Calculated properties

- orthorhombic Cs2Te3 in Cmc21: r2SCAN+rVV10 average Bader volume of Cs 40.9 Å3, average Bader volume of Te 47.1 Å3
- monoclinic InCrF3 in C2/m: r2SCAN+U+rVV10 average Bader volume of In 25.1 Å3, average Bader volume of Cr 11.0 Å3, average Bader volume of F 13.5 Å3
- Sr3Ni6As4P2 in Immm: r2SCAN average Bader volume of Sr 17.8 Å3, average Bader volume of Ni 13.0 Å3, average Bader volume of As 23.2 Å3, average Bader volume of P 18.0 Å3
- hexagonal HfNiIr in P63/mmc: r2SCAN average Bader volume of Hf 11.8 Å3, average Bader volume of Ni 12.7 Å3, average Bader volume of Ir 19.6 Å3
- monoclinic Ca2Pd2Sn3 in C2/m: r2SCAN average Bader volume of Ca 14.9 Å3, average Bader volume of Pd 24.8 Å3, average Bader volume of Sn 27.6 Å3
- tetragonal DyIr2Si2 in P4/nmm: r2SCAN average Bader volume of Dy 15.3 Å3, average Bader volume of Ir 23.4 Å3, average Bader volume of Si 10.2 Å3
- cubic Fr2ReCl6 in Fm-3m: r2SCAN+rVV10 average Bader volume of Fr 39.2 Å3, average Bader volume of Re 13.3 Å3, average Bader volume of Cl 30.2 Å3
- rhombohedral BaMg4Ag2Au in R-3m: r2SCAN average Bader volume of Ba 34.3 Å3, average Bader volume of Mg 10.5 Å3, average Bader volume of Ag 40.7 Å3, average Bader volume of Au 38.3 Å3
- hexagonal YPdGa in P-6m2: r2SCAN average Bader volume of Y 15.5 Å3, average Bader volume of Pd 24.5 Å3, average Bader volume of Ga 20.5 Å3
- hexagonal Ca2Rh12Si7 in P-6: r2SCAN average Bader volume of Ca 12.3 Å3, average Bader volume of Rh 17.3 Å3, average Bader volume of Si 10.9 Å3
- monoclinic TlSc2I6 in C2/m: r2SCAN+rVV10 average Bader volume of Tl 33.1 Å3, average Bader volume of Sc 12.3 Å3, average Bader volume of I 49.5 Å3
- MnPt3Zn2 in P4/mmm: r2SCAN average Bader volume of Mn 10.2 Å3, average Bader volume of Pt 18.6 Å3, average Bader volume of Zn 10.1 Å3